tetragonal CdGeS<sub>4</sub>Tl<sub>2</sub> (No. 121) was studied in r2SCAN+rVV10, where its crystallographic density D<sub>x</sub> equals 6.14 g/cm³, its energy relative to competing phases equals -1 meV/atom and its cohesive energy equals 3.37 eV atom⁻¹.

Within r2SCAN meta-GGA, DyZnSn (P63/mmc) is found to have a crystallographic density D<sub>x</sub> of 8.39 g/cm³, an energy relative to competing phases of -65 meV/atom and a total density of states (TDOS) at E<sub>F</sub> of 0.15 per eV per atom.

triclinic La<sub>2</sub>Sn<sub>3</sub> (No. 2) was studied in r2SCAN meta-GGA, where its crystallographic density D<sub>x</sub> equals 6.96 g/cm³, its energy relative to competing phases equals -8 meV/atom, its cohesive energy equals 4.37 eV atom⁻¹ and its total density of states (TDOS) at E<sub>F</sub> equals 0.43 per eV per atom.

Within r2SCAN meta-GGA, orthorhombic CdNiO<sub>4</sub>Sn (No. 74) is found to have a crystallographic density D<sub>x</sub> of 6.69 g/cm³, an energy relative to competing phases of 0 meV/atom and a cohesive energy of 4.39 eV atom⁻¹.